Calculated properties

Formula	Case	Functional	Remark	Result
Si vacancy with added 2 H near the interface of SiO2 on Si0.75Ge0.25(001) strained to Si	0.9 Å from interface 1 on the Si0.75Ge0.25 side	r2SCAN	one site in one model; one charge is only metastable; includes a wider rearrangement of the stack; the same calculation in HSE06 missed its lab check	Et − Ev (+1/0), Si0.75Ge0.25 -1.44 eV
Ti_Si–H complex near the interface of HfO2/SiO2 on Si0.75Ge0.25(001) strained to Si	d = 3.2 Å into Si0.75Ge0.25, measured from interface 1 (SiO2 on the upper (001) face of Si0.75Ge0.25)	HISS	one site in one model; the passivant doesn't stay bonded at the defect; includes a wider rearrangement of the stack; not checked against measurements	Et − Ev (+1/0), Si0.75Ge0.25 0.27 eV; Et − Ev (+1/-1), Si0.75Ge0.25 0.42 eV; Et − Ev (0/-1), Si0.75Ge0.25 0.57 eV